{"formula": "bare W(100)", "case": "one impact of a neutral 15 eV He atom, incident along the normal, on a line that passes 0.19 Å from W 1.5 Å below the top and 0.21 Å from W 4.7 Å below the top, slab at 0 K", "xc": "r2SCAN molecular dynamics", "remark": "one trajectory, not a mean", "maximum penetration depth of He below the topmost surface atom (negative if above it) [angstrom]": 0.41, "minimum over time of the distance from the projectile to the nearest W atom [angstrom]": 1.14, "highest recoil energy among the slab's tungsten atoms [eV]": 0.95}
{"formula": "pair of neutral Ne and Rh atoms in vacuum", "case": "lowest-energy electronic solution found, vs. two non-interacting atoms", "xc": "scalar-relativistic CCSD(T)", "remark": "not checked against measurements", "pair potential V(r) at r = 0.25 Å [eV]": 5203.3, "pair potential V(r) at r = 0.3 Å [eV]": 3387.4, "pair potential V(r) at r = 0.35 Å [eV]": 2323.5, "pair potential V(r) at r = 0.4 Å [eV]": 1663.8, "pair potential V(r) at r = 0.45 Å [eV]": 1218.7, "pair potential V(r) at r = 0.5 Å [eV]": 891.0}
{"formula": "L10 PtZn", "sg": "No. 123", "xc": "RPBE + Boltzmann transport", "remark": "the same calculation in r2SCAN missed its lab check", "phonon-limited electron mean free path at 295 K along the a axis, calculated as ρλ divided by the phonon-limited resistivity [nm]": 31.5, "λc at 295 K, electron mean free path from (ρλ)_c/ρph,c [nm]": 30.8, "a-axis electron mean free path at 295 K (current-weighted average) [nm]": 33.7, "current-weighted average electronic mean free path in the c direction at 295 K [nm]": 32.8}
{"formula": "β-Si3N4(0001) with surface densities of 6.0 nm⁻² for NH2 and 6.0 nm⁻² for NH", "case": "band of the C-C stretch of CH3 bonded to C (mixed with the wag of CH2 bonded to C and Si; one mode per cell) at the reacting site after the step N-H* + Si(nPr)Cl3 → N-Si(nPr)Cl2* + HCl, simulation cell of 1.5 nm²", "xc": "r2SCAN+rVV10", "remark": "the product may have lower forms", "average interatomic distance in the bonds that stretch [angstrom]": 1.523, "Cartesian IFC between the bonded atoms in the bond direction [eV/Å²]": 18.3, "proportion of the band due to the named motion [%]": 50}